First-principles data

In3W (Fm-3m)
functional: PET-MAD-S 1.6 (machine-learned potential)
cell volume per atom: 21 Å^3/atom